At the HSE12s level, the (110) facet of VRh3Ga2 [P4/mmm, No. 123] (8.0 Å thin film) (remark: doubtful: it includes the strain energy of another functional's geometry) shows a surface energy σ of 1.83 J/m^2.

At the optB88-vdW level, Ta2Mo2SSe7 [Pm, No. 6] shows a density of states N(E) averaged over approximately E_F ± 0.4 eV of 0.541 states/eV per atom.

At the r2SCAN-L level, a neutral gallium-on-indium antisite (Ga_In) (site 5 of 5) in In5GaNAs5 [P1, No. 1] (24-site supercell, all Δμ = 0 relative to the elemental phases) (remark: doubtful: it includes the strain energy of another functional's geometry) shows a formation energy of -0.34 eV.

At the optPBE-vdW level, a neutral copper vacancy defect (Vac_Cu) (site 4 of 4) in AuCu7Sn8 [P-3m1, No. 164] (periodic cell with 48 atoms) shows a density of states N(E) averaged over approximately E_F ± 0.4 eV of 0.357 states/eV per atom.

According to vdW-DF3-opt2, the (010) facet of Pd2Ni3GeSi3 [Amm2, No. 38] (16.1 Å thin film) has a work function φ of 4.99 eV.

According to HSE06+D3(BJ), a neutral Br vacancy in Sr2TeBr2 [P-3m1] (30-atom cell, from the pure elements) (remark: doubtful: it includes the strain energy of another functional's geometry) has a formation energy of 4.53 eV.

According to r²SCAN, vanadium at the silicon position in K2NiF4-type Ca2SiO4 [I4/mmm, No. 139] (1-in-9 replacement) has an energy of substitution of 0.85 eV.

According to r²SCAN, a neutral selenium vacancy defect (Vac_Se) (next to 3 Cr and 1 Ni) in InCr4NiSe8 [F-43m, No. 216] (28-site supercell, all Δμ = 0 relative to the elemental phases) (remark: doubtful) has a formation energy of 2.91 eV.

At the r2SCAN+rVV10 level, an isolated sheet of SnGeO3 [P2_1/c, No. 14] (2 monolayers) shows a conduction band minimum below the vacuum level of 3.64 eV.

According to GGA-PBEsol, lead at the thallium position (Pb_Tl) (site 1 of 2) in RbScTl2I6 [R3, No. 146] (1-in-6 replacement) has an energy of substitution of 1.19 eV.

At the DFT-LDA level, the (10-10) surface of NbMo2 [P-3m1] (7.8 Å film) shows a calculated bandgap of 0.00 eV.

At the HSEsol level, the (10-11) facet of Ta6NbCo6 [R-3m, No. 166] (12.6 Å thin film) (remark: doubtful: it includes the strain energy of another functional's geometry) shows a surface energy σ of 3.46 J/m^2.

According to GGA-PBEsol, RbSbTe2 [R-3m, No. 166] has a calculated width of the largest electronic gap close to E_F of 0.689 eV and a calculated energy separation between the highest filled and lowest empty states of 0.689 eV.

According to GGA-PBEsol, Hg2Zn3Te5 [I-4m2] has a lowest zone-center optical phonon frequency (negative if imaginary) of 18.21 1/cm.

According to BLYP, cadmium at the zinc position (Cd_Zn) in Mg2HgZnTe4 [P-4m2, No. 115] (1-in-4 replacement) (remark: doubtful: it includes the strain energy of another functional's geometry) has an energy of substitution of -0.11 eV.

According to r2SCAN+rVV10, MgAg4Al2 [R-3m] (remark: doubtful: it includes the strain energy of another functional's geometry) has a heat of formation of -0.04 eV per atom.

At the optB88-vdW level, a neutral titanium vacancy defect (Vac_Ti) (next to 8 Al and 4 Ti) in Ti5TaAl6 [Cmmm, No. 65] (36-site supercell, all Δμ = 0 relative to the elemental phases) (remark: doubtful: it includes the strain energy of another functional's geometry) shows a formation energy of 1.79 eV.

According to optB88-vdW, the (010) facet of Sc6BiSe3 [P2_1/m, No. 11] (7.7 Å thin film) has a density of states N(E) averaged over approximately E_F ± 0.2 eV of 1.167 states/eV per atom.

According to CAM-B3LYP, Ag3VTe4 [Pmn2_1, No. 31] (remark: doubtful) has a calculated width of the largest electronic gap close to E_F of 3.227 eV and a calculated energy separation between the highest filled and lowest empty states of 3.227 eV.

At the DFT-LDA level, the (110) facet of MgPtAs [F-43m, No. 216] (8.6 Å thin film) shows a work function φ of 4.17 eV.

At the GGA-PBEsol level, the (100) surface of Al3P2Sb [Imm2] (12.1 Å film) shows an ionization potential of 5.41 eV.

At the r²SCAN level, Zr5TaZn4 [P4/mmm, No. 123] shows a density of states N(E) averaged over approximately E_F ± 0.2 eV of 0.649 states/eV per atom.

At the HSE level, a neutral copper vacancy defect (Vac_Cu) in ZrCu2Zn [Fm-3m, No. 225] (periodic cell with 32 atoms) shows a density of states N(E) averaged over approximately E_F ± 0.4 eV of 0.341 states/eV per atom.

According to HSE, Zn substituting for Ga in MnGaGe [P4/nmm] (1 in 8) has a density of states N(E) averaged over approximately E_F ± 0.4 eV of 0.249 states/eV per atom, a spin polarization near the Fermi level of -0.43 %, a total magnetic moment per cell of 29.67 μB and a largest local magnetic moment (spin contribution) of 3.992 μB.

According to PBEsol+D3(BJ), a film, in (10-10) orientation, of Mg5Cu (~9 Å slab cut parallel to the {11-20} planes of the hexagonal parent structure) has a density of states N(E) averaged over approximately E_F ± 0.2 eV of 0.458 states/eV per atom.

At the GGA-PBEsol level, the (001) facet of ScAu8Ga2 [P-1, No. 2] (14.8 Å thin film) shows a calculated bandgap of 0.00 eV.

According to r2SCAN+D3(BJ), a neutral V vacancy in VBr2I [Cmcm] (32-atom cell) has a density of states N(E) averaged over approximately E_F ± 0.4 eV of 0.431 states/eV per atom, a spin polarization near the Fermi level of 92.36 %, a total magnetic moment per cell of 11 μB and a largest local magnetic moment (spin contribution) of 1.960 μB.

At the r2SCAN+SOC level, the (10-10) facet of SnGe [P6_3/mmc, No. 194] (11.2 Å slab, dangling bonds saturated with H) shows a calculated bandgap of 0.59 eV.

At the r2SCAN+rVV10 level, sulfur at the tellurium position (S_Te) (site 3 of 4) in Nb2MoSe2Te4 [P3m1, No. 156] (1-in-16 replacement) shows a unit-cell parameter a of 3.528 Å, a lattice parameter c of 21.28 Å, an avg. dopant–NN distance (3 neighbors) of 2.422 Å and a relative variation of the volume per atom of -0.833 %.

At the GGA-PBEsol level, K4Re2OCl10 [Fmmm, No. 69] (remark: not the ground state) shows a calculated width of the largest electronic gap close to E_F of 0.383 eV and a calculated energy separation between the highest filled and lowest empty states of 0.000 eV.

According to GGA-PBEsol, a film, in (101) orientation, of Ru2PtAl3 (~11 Å thick ({310} of the parent cubic lattice)) has a unit-cell parameter a of 3.013 Å, a cell length b of 9.394 Å, an average nearest-neighbor distance ⟨d_NN⟩ of 2.511 Å and a thickness t measured between outermost atomic centres of 10.15 Å.

At the HSE level, Hf2PdNi3Al2 [P3m1, No. 156] shows a density of states N(E) averaged over approximately E_F ± 0.4 eV of 0.425 states/eV per atom.